crystal & system & theory & remark & bond length d(Cl-H) [Å] & chlorine–zirconium bond distance to the surface [Å] & H···acceptor distance of the hydrogen bond accepted from O [Å] & H···O distance as donor D in D–H···O [Å] & z coordinate relative to the highest non-hydrogen atom of the slab without adsorbate [Å] \\
\hline
hydroxylated monoclinic ZrO2(-111), with 4.5 bridging OH per nm² & Cl atom (in HCl; bonded to H, and to Zr of the surface; accepting an H bond from O, donating an H bond to O) of reacted SOCl2 (split into OS (on O and Zr), HCl (with H from the slab, on Zr) and Cl (on Zr)), coverage 0.75 per nm² & r²SCAN+rVV10 & other products may be lower & 1.35 & 2.95 & 2.55 & 1.54 & 1.2 \\